Relaxed structures from a DFT study of S on Te's site at the Zn core of the 30° Shockley partial in ZnTe (F-43m)

They can include metastable forms and reference structures, such as a clean host or a free molecule. Learned potentials proposed many of the starting structures, and made any amorphous part.

The defect in the dipole's cell (STe287Zn288, charge +2), relaxed in r2SCAN:
576
Lattice="23.1802 -21.2111 1.0321 21.8721 21.2111 -1.1864 0 0 17.2967" pbc="T T T"
Te 11.878 10.128 -0.568
Zn 14.389 10.999 -0.453
Zn 29.385 11.039 -0.522
Te 29.38 13.666 -0.477
Te 16.926 6.589 -0.394
Zn 19.426 7.473 -0.353
Zn 26.935 7.507 -0.413
Te 19.412 10.125 -0.38
Te 26.905 10.139 -0.426
Zn 21.91 11.012 -0.373
Te 14.418 13.666 -0.443
Zn 16.932 14.537 -0.362
Zn 24.422 14.55 -0.374
Zn 24.521 3.966 -0.265
Te 24.455 6.609 -0.348
Te 21.925 13.662 -0.346
Te 24.467 17.199 -0.293
Zn 19.513 18.093 -0.251
Te 27.261 -0.391 -0.071
Zn 22.223 0.438 -0.088
Zn 29.627 0.752 -0.123
Zn 27.451 -3.058 0.14
Te 32.579 -3.895 0.275
Zn 12.441 -3.148 0.344
Te 14.998 -7.534 0.351
Zn 32.562 -6.592 0.371
Zn 10.002 -6.688 0.588
Te 9.983 -4.069 0.66
Zn 35.123 -3.134 0.654
Te 40.174 -4.015 0.751
Zn 5.09 -3.111 0.841
Te 42.842 -0.46 0.926
Te 5.206 -0.455 1.005
Te 35.36 -0.448 0.96
Zn 40.373 0.451 0.971
Zn 2.744 0.468 1.055
Te 40.551 3.096 1.183
Zn 5.51 3.989 1.302
Zn 35.64 4.088 1.314
Te 35.664 6.696 1.406
Zn 33.155 0.72 1.542
Zn 8.101 7.487 1.482
Te 10.694 3.001 1.579
Te 33.117 3.28 1.565
Zn 28.33 3.931 1.63
Zn 30.649 7.563 1.606
Te 30.647 10.18 1.623
Zn 13.179 3.935 1.719
Te 13.155 6.594 1.669
Te 28.212 6.579 1.713
Te 15.653 10.129 1.72
Zn 25.655 11.019 1.745
Zn 28.148 14.555 1.702
Te 20.698 6.603 1.818
Zn 15.661 7.47 1.755
Zn 23.188 7.489 1.806
Te 23.163 10.134 1.787
Zn 18.158 11.006 1.778
Te 18.181 13.662 1.801
Te 25.659 13.662 1.778
Zn 20.686 14.548 1.823
Te 18.278 3.073 1.867
Te 25.836 3.087 1.873
Zn 20.77 3.957 1.897
Te 20.744 17.201 1.901
Zn 23.25 18.104 1.886
Zn 18.461 0.433 2.047
Te 15.984 -0.469 2.073
Te 23.491 -0.45 2.09
Te 30.917 -0.397 2.053
Zn 11.159 0.376 2.061
Zn 25.954 0.454 2.073
Te 26.161 -18.1 2.292
Zn 21.186 -17.209 2.318
Te 21.167 -3.974 2.258
Te 28.727 -3.957 2.329
Zn 16.157 -3.107 2.3
Zn 23.655 -3.094 2.251
Te 21.251 -14.565 2.393
Te 28.755 -14.569 2.409
Zn 23.756 -13.677 2.377
Te 23.774 -11.026 2.394
Zn 18.777 -10.143 2.428
Zn 26.278 -10.148 2.415
Te 18.746 -7.503 2.401
Te 26.268 -7.49 2.373
Zn 21.237 -6.62 2.352
Zn 28.772 -6.627 2.428
Zn 31.223 -3.082 2.368
Zn 16.297 -13.655 2.477
Te 31.301 -11.055 2.502
Te 16.282 -11.026 2.512
Zn 13.749 -6.671 2.525
Te 13.705 -4.042 2.473
Zn 33.807 -10.177 2.607
Te 33.823 -7.495 2.556
Zn 11.276 -10.181 2.676
Te 11.266 -7.558 2.718
Zn 36.346 -6.666 2.745
Te 36.398 -3.994 2.818
Zn 8.788 -3.123 2.862
Zn 38.935 -3.128 2.917
Te 6.302 -4.017 2.977
Te 8.848 -0.488 3.047
Te 39.099 -0.464 3.114
Zn 36.665 0.504 3.142
Zn 44.102 0.452 3.103
Te 1.526 -0.451 3.219
Zn 6.432 0.504 3.167
Zn 39.332 4.011 3.352
Te 6.779 3.121 3.465
Te 36.818 3.127 3.453
Zn 9.353 3.964 3.639
Zn 34.421 7.564 3.593
Te 9.351 6.616 3.669
Zn 31.88 4.112 3.78
Te 31.921 6.718 3.756
Zn 11.874 7.465 3.81
Te 11.882 10.139 3.76
Zn 29.388 11.041 3.8
Te 29.387 13.67 3.844
Te 14.512 3.069 3.921
Te 29.48 3.113 3.926
Te 16.937 6.605 3.935
Zn 26.945 7.471 3.889
Te 19.416 10.132 3.945
Te 26.915 10.117 3.885
Zn 14.393 11.003 3.874
Te 14.419 13.669 3.883
Zn 17.008 3.958 4.013
Zn 24.551 3.97 4.033
Te 24.457 6.607 3.967
Zn 19.437 7.483 3.974
Zn 21.914 11.016 3.952
Te 21.927 13.665 3.979
Zn 16.934 14.537 3.964
Zn 24.425 14.556 3.951
Te 24.473 17.205 4.033
Te 22.066 3.079 4.064
Zn 19.512 18.092 4.073
Te 19.735 -0.451 4.231
Zn 22.213 0.439 4.229
Zn 14.804 0.453 4.248
Zn 29.673 0.502 4.232
Te 12.373 -0.508 4.34
Te 27.232 -0.451 4.255
Te 24.93 -3.974 4.431
Zn 19.896 -3.093 4.408
Te 22.412 -18.11 4.47
Zn 24.926 -17.21 4.465
Te 24.999 -14.562 4.537
Te 22.496 -7.5 4.519
Zn 24.994 -6.626 4.525
Te 17.417 -3.985 4.468
Zn 27.423 -3.099 4.466
Te 17.514 -14.563 4.625
Zn 20.015 -13.674 4.562
Zn 27.515 -13.688 4.575
Te 20.02 -11.031 4.585
Te 27.538 -11.029 4.583
Zn 22.519 -10.148 4.554
Te 30.056 -7.492 4.606
Zn 17.487 -6.627 4.563
Te 32.575 -3.894 4.586
Zn 12.451 -3.133 4.627
Zn 15.034 -10.157 4.688
Zn 30.053 -10.168 4.659
Te 15.006 -7.526 4.681
Zn 32.56 -6.592 4.69
Te 12.537 -11.026 4.823
Zn 10.017 -6.696 4.899
Te 10.01 -4.072 4.968
Zn 35.119 -3.137 4.975
Te 40.173 -4.015 5.075
Zn 5.097 -3.101 5.16
Te 42.834 -0.461 5.246
Te 35.367 -0.451 5.282
Te 5.259 -0.449 5.341
Zn 10.084 0.386 5.324
Zn 40.368 0.453 5.292
Zn 2.781 0.46 5.401
Te 40.542 3.097 5.5
Zn 5.525 3.983 5.635
Zn 35.683 4.09 5.659
Te 35.675 6.7 5.731
Te 10.585 3 5.8
Zn 8.112 7.468 5.843
Zn 33.168 0.725 5.869
Te 33.173 3.283 5.925
Zn 30.657 7.568 5.934
Te 30.65 10.188 5.948
Zn 13.144 3.859 6.028
Te 13.127 6.544 5.991
Te 15.644 10.111 6.046
Zn 28.147 14.549 6.025
Zn 28.229 4 6.113
Te 20.708 6.604 6.141
Te 28.197 6.63 6.066
Zn 15.636 7.445 6.081
Zn 23.198 7.487 6.132
Te 23.169 10.13 6.108
Zn 18.151 10.995 6.104
Zn 25.663 11.006 6.058
Te 18.177 13.653 6.126
Te 25.66 13.652 6.096
Zn 20.682 14.542 6.148
Te 18.298 3.077 6.194
Te 25.782 3.077 6.221
Zn 20.791 3.959 6.217
Te 20.74 17.195 6.226
Zn 23.245 18.098 6.21
Te 16.029 -0.467 6.423
Te 23.482 -0.455 6.41
Te 30.959 -0.439 6.428
Zn 18.496 0.438 6.391
Zn 25.952 0.439 6.395
Te 26.172 -18.104 6.621
Zn 21.178 -17.21 6.638
Te 21.161 -3.977 6.581
Zn 16.154 -3.113 6.627
Zn 23.648 -3.099 6.575
Te 21.247 -14.566 6.715
Te 28.761 -14.575 6.745
Zn 23.752 -13.677 6.699
Te 23.771 -11.028 6.717
Zn 26.276 -10.152 6.736
Te 18.745 -7.501 6.725
Te 26.265 -7.496 6.697
Zn 21.236 -6.623 6.676
Zn 28.77 -6.632 6.749
Te 28.728 -3.966 6.652
Zn 31.237 -3.115 6.705
Zn 16.305 -13.653 6.804
Te 31.302 -11.067 6.841
Te 16.288 -11.025 6.838
Zn 18.781 -10.142 6.754
Zn 13.747 -6.647 6.846
Te 13.692 -4.018 6.795
Zn 33.804 -10.173 6.934
Te 33.82 -7.492 6.879
Zn 11.278 -10.164 7.003
Te 11.264 -7.54 7.05
Zn 36.343 -6.665 7.07
Te 36.396 -3.993 7.141
Zn 8.79 -3.161 7.146
Zn 38.935 -3.128 7.241
Te 6.296 -4.025 7.299
Te 8.951 -0.57 7.429
Te 39.104 -0.465 7.441
Zn 44.088 0.455 7.42
Te 1.507 -0.455 7.532
Zn 6.511 0.44 7.548
Zn 36.671 0.503 7.468
Zn 39.353 4.012 7.685
Te 6.781 3.073 7.804
Te 36.846 3.124 7.795
Zn 34.426 7.565 7.914
Zn 9.361 3.826 7.99
Te 9.367 6.527 8.013
Zn 31.878 4.118 8.109
Te 31.923 6.722 8.084
Zn 11.866 7.454 8.13
Te 11.876 10.131 8.082
Zn 29.388 11.039 8.126
Te 14.479 3.043 8.244
Zn 26.933 7.502 8.237
Te 26.909 10.137 8.221
Zn 14.388 11 8.196
Te 14.415 13.666 8.207
Te 29.382 13.666 8.171
Te 29.478 3.12 8.313
Zn 16.988 3.935 8.328
Te 16.931 6.589 8.255
Te 24.455 6.608 8.3
Zn 19.433 7.47 8.296
Te 19.416 10.123 8.268
Zn 21.915 11.008 8.275
Te 21.927 13.658 8.302
Zn 16.931 14.537 8.287
Zn 24.427 14.542 8.273
Te 22.052 3.075 8.401
Zn 24.526 3.969 8.381
Te 24.469 17.193 8.354
Zn 19.512 18.093 8.398
Zn 14.696 0.406 8.527
Te 12.248 -0.578 8.585
Te 19.75 -0.455 8.568
Te 27.226 -0.457 8.581
Zn 22.225 0.436 8.56
Zn 29.659 0.503 8.565
Zn 19.898 -3.098 8.734
Te 22.404 -18.108 8.791
Zn 24.919 -17.209 8.782
Te 22.496 -7.5 8.844
Zn 24.994 -6.629 8.849
Te 17.419 -3.985 8.794
Te 24.929 -3.976 8.754
Zn 27.424 -3.107 8.788
Te 24.993 -14.561 8.858
Zn 20.02 -13.674 8.888
Zn 27.504 -13.681 8.895
Te 20.023 -11.03 8.911
Te 27.534 -11.024 8.906
Zn 22.522 -10.149 8.88
Te 30.053 -7.486 8.93
Zn 17.488 -6.626 8.89
Te 32.579 -3.906 8.923
Te 17.52 -14.563 8.953
Zn 15.035 -10.153 9.01
Zn 30.046 -10.156 8.979
Te 15.005 -7.521 8.999
Zn 32.562 -6.599 9.02
Zn 12.442 -3.146 8.992
Te 12.538 -11.026 9.144
Zn 10.003 -6.686 9.236
Te 9.984 -4.067 9.308
Zn 35.121 -3.138 9.3
Te 40.172 -4.015 9.4
Zn 5.09 -3.113 9.489
Te 35.364 -0.451 9.604
Te 42.842 -0.46 9.575
Zn 40.374 0.452 9.621
Te 5.205 -0.456 9.653
Zn 2.744 0.468 9.704
Te 40.549 3.096 9.836
Zn 5.509 3.989 9.95
Zn 35.685 4.091 9.987
Te 35.674 6.701 10.057
Zn 8.101 7.487 10.13
Zn 33.166 0.726 10.196
Te 10.695 3.002 10.227
Te 33.174 3.284 10.255
Te 13.156 6.595 10.316
Zn 30.657 7.567 10.265
Te 30.649 10.186 10.274
Zn 13.181 3.935 10.366
Te 28.196 6.632 10.4
Zn 15.663 7.471 10.403
Te 15.654 10.129 10.368
Te 23.168 10.13 10.437
Zn 18.16 11.005 10.425
Zn 25.661 11.01 10.399
Te 18.182 13.661 10.448
Te 25.662 13.656 10.428
Zn 28.149 14.554 10.35
Te 18.289 3.075 10.519
Zn 28.232 4.003 10.502
Te 20.704 6.601 10.47
Zn 23.194 7.485 10.462
Zn 20.687 14.547 10.469
Te 20.745 17.199 10.549
Zn 23.251 18.103 10.532
Te 25.785 3.076 10.558
Zn 20.785 3.955 10.555
Te 15.986 -0.467 10.722
Te 23.488 -0.456 10.739
Zn 11.16 0.376 10.71
Zn 18.463 0.434 10.697
Zn 25.957 0.439 10.726
Te 30.956 -0.437 10.758
Te 26.16 -18.1 10.94
Te 21.162 -3.977 10.907
Zn 23.65 -3.1 10.9
Zn 21.184 -17.211 10.968
Te 21.25 -14.566 11.042
Zn 23.755 -13.679 11.027
Te 23.773 -11.029 11.043
Te 18.745 -7.502 11.05
Te 26.265 -7.497 11.023
Zn 21.236 -6.622 11.001
Te 28.727 -3.967 10.978
Zn 16.159 -3.104 10.95
Zn 31.234 -3.111 11.032
Te 28.754 -14.569 11.057
Zn 16.304 -13.652 11.128
Zn 26.277 -10.153 11.064
Zn 18.78 -10.142 11.078
Zn 28.77 -6.634 11.077
Te 13.706 -4.039 11.122
Te 31.299 -11.054 11.152
Te 16.286 -11.023 11.161
Te 33.818 -7.49 11.211
Zn 13.751 -6.667 11.175
Zn 11.278 -10.174 11.326
Zn 33.805 -10.173 11.258
Te 11.267 -7.552 11.368
Zn 36.343 -6.665 11.395
Te 36.394 -3.993 11.469
Zn 8.789 -3.123 11.511
Te 6.302 -4.018 11.625
Zn 38.933 -3.128 11.566
Te 8.849 -0.487 11.694
Te 39.098 -0.464 11.764
Zn 6.432 0.504 11.815
Zn 36.665 0.505 11.791
Zn 44.103 0.452 11.752
Te 1.527 -0.452 11.867
Zn 39.34 4.011 12.014
Te 6.779 3.121 12.112
Te 36.829 3.125 12.133
Zn 34.42 7.564 12.239
Zn 9.353 3.965 12.286
Te 9.352 6.617 12.316
Zn 31.885 4.111 12.443
Te 31.92 6.718 12.413
Te 11.882 10.141 12.408
Zn 11.874 7.466 12.457
Zn 14.393 11.004 12.522
Zn 29.387 11.042 12.452
Te 14.419 13.67 12.531
Te 29.387 13.671 12.495
Te 14.513 3.069 12.568
Te 16.937 6.605 12.582
Te 24.457 6.606 12.631
Zn 19.437 7.483 12.623
Zn 26.942 7.478 12.582
Te 19.416 10.132 12.592
Te 26.914 10.123 12.555
Zn 21.914 11.016 12.6
Te 21.928 13.665 12.626
Zn 16.934 14.537 12.611
Zn 24.426 14.556 12.598
Te 22.072 3.08 12.736
Te 29.484 3.125 12.703
Zn 17.008 3.958 12.66
Zn 24.559 3.969 12.731
Te 24.474 17.205 12.68
Zn 19.512 18.091 12.721
Te 19.735 -0.451 12.881
Te 27.23 -0.452 12.91
Zn 22.213 0.439 12.878
Zn 14.804 0.453 12.896
Zn 29.666 0.508 12.896
Te 12.374 -0.508 12.989
Te 22.414 -18.11 13.119
Zn 24.927 -17.21 13.113
Te 17.418 -3.985 13.118
Te 24.93 -3.974 13.079
Zn 19.897 -3.093 13.058
Zn 27.423 -3.099 13.111
Te 25 -14.561 13.186
Zn 20.017 -13.674 13.212
Zn 27.515 -13.687 13.224
Te 20.021 -11.03 13.236
Te 27.538 -11.028 13.234
Zn 22.52 -10.148 13.204
Te 22.497 -7.499 13.168
Zn 17.487 -6.627 13.213
Zn 24.994 -6.625 13.173
Te 17.516 -14.563 13.277
Zn 15.034 -10.157 13.337
Zn 30.053 -10.167 13.31
Te 15.006 -7.526 13.33
Te 30.055 -7.489 13.258
Zn 32.557 -6.585 13.349
Te 32.567 -3.883 13.261
Zn 12.452 -3.133 13.277
Te 12.537 -11.026 13.472
Zn 10.017 -6.695 13.55
Te 10.01 -4.071 13.617
Zn 35.117 -3.134 13.626
Te 40.173 -4.015 13.723
Zn 5.098 -3.101 13.808
Te 42.834 -0.461 13.895
Te 35.356 -0.446 13.929
Zn 40.368 0.452 13.942
Te 5.26 -0.449 13.989
Zn 10.083 0.386 13.971
Zn 2.783 0.46 14.048
Te 40.551 3.096 14.156
Zn 5.527 3.983 14.283
Zn 35.652 4.09 14.327
Te 10.584 2.999 14.447
Te 35.667 6.697 14.381
Zn 33.162 0.741 14.506
Zn 8.113 7.469 14.491
Te 33.126 3.292 14.623
Te 13.127 6.543 14.638
Zn 30.645 7.566 14.592
Te 30.647 10.183 14.599
Zn 13.142 3.858 14.674
Te 28.207 6.585 14.748
Zn 15.635 7.445 14.728
Te 15.644 10.111 14.693
Zn 25.656 11.018 14.715
Te 25.657 13.661 14.748
Zn 28.146 14.551 14.675
Te 18.291 3.076 14.845
Te 20.703 6.605 14.792
Zn 23.192 7.49 14.788
Te 23.165 10.134 14.76
Zn 18.15 10.996 14.751
Te 18.177 13.654 14.773
Zn 20.682 14.543 14.794
Te 25.841 3.086 14.913
Zn 20.779 3.961 14.873
Te 20.74 17.196 14.873
Zn 23.245 18.099 14.857
Zn 18.495 0.437 15.04
Zn 25.948 0.449 15.05
Zn 28.336 3.94 14.99
Te 16.028 -0.469 15.072
Te 23.483 -0.45 15.059
Te 30.941 -0.376 15.116
Te 21.166 -3.974 15.23
Zn 23.653 -3.093 15.224
Te 26.174 -18.104 15.269
Zn 21.185 -17.209 15.289
Zn 23.754 -13.674 15.348
Te 26.268 -7.488 15.346
Zn 21.237 -6.62 15.326
Te 28.729 -3.951 15.302
Zn 16.153 -3.116 15.276
Te 21.25 -14.564 15.365
Te 28.762 -14.575 15.394
Te 23.774 -11.023 15.366
Zn 18.779 -10.142 15.404
Zn 26.277 -10.146 15.386
Te 18.745 -7.502 15.374
Zn 28.772 -6.621 15.4
Te 13.691 -4.021 15.445
Zn 31.225 -3.072 15.374
Zn 16.301 -13.656 15.454
Te 31.303 -11.066 15.49
Te 16.284 -11.028 15.488
Te 33.821 -7.491 15.531
Zn 13.746 -6.651 15.496
Zn 33.805 -10.172 15.583
Zn 11.275 -10.17 15.652
Te 11.263 -7.545 15.699
Zn 36.345 -6.662 15.719
Te 36.396 -3.99 15.79
Zn 8.79 -3.16 15.795
Te 6.296 -4.023 15.948
Zn 38.936 -3.127 15.889
Te 8.952 -0.57 16.077
Te 39.099 -0.464 16.089
Zn 36.663 0.501 16.115
Zn 44.089 0.455 16.068
Te 1.508 -0.454 16.18
Zn 6.512 0.441 16.196
Zn 39.35 4.013 16.333
Te 36.841 3.122 16.444
Te 6.782 3.073 16.453
Zn 9.361 3.826 16.638
Zn 34.392 7.526 16.563
Te 9.367 6.526 16.661
Te 31.882 6.659 16.733
Zn 31.659 4.042 16.779
Zn 11.867 7.451 16.778
Te 14.473 3.041 16.891
Te 22.049 3.076 17.049
S 29.49 3.129 16.963
Zn 16.979 3.936 16.976
Te 12.246 -0.58 17.234
Te 19.749 -0.456 17.216
Zn 14.694 0.405 17.175
Te 22.41 -18.108 17.441
Zn 24.923 -17.208 17.431
Te 17.418 -3.99 17.443
Te 24.953 -3.945 17.402
Zn 19.897 -3.1 17.382
Te 24.995 -14.559 17.506
Zn 20.021 -13.671 17.536
Zn 27.506 -13.679 17.544
Zn 22.526 -10.139 17.528
Te 22.506 -7.488 17.492
Zn 17.482 -6.633 17.538
Zn 25.005 -6.605 17.497
Te 17.519 -14.562 17.601
Te 20.026 -11.026 17.559
Te 27.536 -11.021 17.555
Zn 30.048 -10.152 17.627
Te 30.055 -7.481 17.578
Zn 15.018 -10.169 17.658
Te 12.521 -11.056 17.792
